1. substrate-free HfO2 film with a thickness of 4 cation layers, cut parallel to the (101) plane of the polar Pca21 crystal, [001] polar axis, 1×2 in-plane supercell, 1 extra O²⁻ on the positive surface and 1 missing from the negative surface per 73 Å²: r2SCAN+rVV10 (remark: not checked against measurements; it may have no barrier to the lower form; only metastable) mean cation–O bond length for 2-coordinate O on the positively polarized surface 2.01 Å, average Bader charge of 2-fold coordinated O on the positive polar surface -1.25 e, mean cation–O bond length for 3-coordinate O on the positively polarized surface 2.16 Å, average Bader charge of 3-fold coordinated O on the positive polar surface -1.32 e
2. the reaction CH3CN* → CH3C* + N* on Al/Ni-terminated NiAl(110): harmonic transition-state theory on RPBE//rev-vdW-DF2 200 °C forward rate constant, log10(k/s⁻¹) -3.7, 300 °C forward rate constant, log10(k/s⁻¹) -0.9, 400 °C forward rate constant, log10(k/s⁻¹) 1.1, log₁₀(k_−1/s⁻¹), reverse step, per site with θ = 1 for each reacting adsorbate, T = 300 °C 1.5, reactive sticking coefficient at 300 °C (log10) -16.9
3. amorphous Si2N2O (1.7 NH2/nm², 3.4 OH/nm², 3.4 NH/nm²), reaction O-[C3H9Si]* + MoCl5 → O-MoCl4* + [C3H9Si]Cl at a full inhibitor layer of (dimethylamino)trimethylsilane (bound by SiMe3(NMe2) + H* → SiC3H9* + C2H7N; 2.5 per nm²), less one molecule per cell,, at a gas pressure of 10 Pa, in a 1.18 nm² simulation cell: transition-state theory on HSE06-D3(BJ)//r2SCAN+rVV10 (remark: not checked against measurements; its edge-sharing tetrahedra may be unusually reactive; its electronic state is in doubt; one patch of a glass that a learned potential made; the slab has a lower form; with estimated vibrations) decadic logarithm of the rate coefficient in s⁻¹ for reaction out of the adsorbed state at 400 °C -6.5
4. bare NiSi(010), in the setting Pnma, whose b is the shortest axis, Ga atom (in CH3Ga; bonded to C, and to 2 Ni and 2 Si of the surface) of reacted GaMe3 (split into CH3Ga (on Ni and Si) and 2 × CH3 (on Si)), coverage 0.89 per nm²: RPBE ΔSCF on r2SCAN+rVV10 geometries (remark: not checked against measurements; the thin slab distorts; the surface is metastable, as it has a lower form; other products may be lower) core-level Ga 2p3/2 binding-energy shift (relative to Ga bonded to 3 C in gaseous GaMe3, after adding the adsorbate-free surface's work function) -2.29 eV